Computed values

r2SCAN+rVV10 run on shorted metal-ferroelectric-metal structure of Pca2_1 HfO₂(001) with Rh(110) as top and bottom electrodes, 8 cation planes thick, fcc Rh strained to fit the film, abrupt single-domain model, polarization counted from cubic fluorite, polarized from bottom to top, with one O moved from the film's outermost layer into the electrode at the bottom interface, one per 79 Å², neutral cell, planes counted from the interface that the polarization points away from (remark: not checked against measurements) finished: defect-induced band shift relative to the Fermi level in cation plane 7 = -0.03 eV, defect-induced band shift relative to the Fermi level in cation plane 8 = -0.01 eV
r2SCAN+rVV10 run on a shorted capacitor of polar (Pca21) Hf0.5Zr0.5O2 (001) between Mo(110) electrodes, 8 cation planes thick, ordered alloy, bcc Mo strained to fit the film, abrupt single-domain model, polarization counted from cubic fluorite, polarized from bottom to top, with one added O atom between cation planes 6 and 7 from the bottom, one per 79 Å², neutral cell, planes counted from the interface that the polarization points away from (remark: not checked against measurements) finished: defect-induced band shift relative to the Fermi level in cation plane 7 = 0.29 eV, defect-induced band shift relative to the Fermi level in cation plane 8 = -0.05 eV
r2SCAN+rVV10 run on a shorted capacitor of polar (Pca21) HfO2 (001) between Co-ended CoSi2(001) electrodes, 8 cation planes thick, fluorite-type CoSi2 strained to fit the film, abrupt single-domain model, polarization counted from cubic fluorite, polarized from bottom to top, with one O moved from the film's outermost layer into the electrode at the bottom interface, one per 52 Å², neutral cell, planes counted from the interface that the polarization points away from (remark: not checked against measurements; the electrode is strained by up to 5.6%) finished: defect-induced band shift relative to the Fermi level in cation plane 7 = -0.02 eV, defect-induced band shift relative to the Fermi level in cation plane 8 = 0.00 eV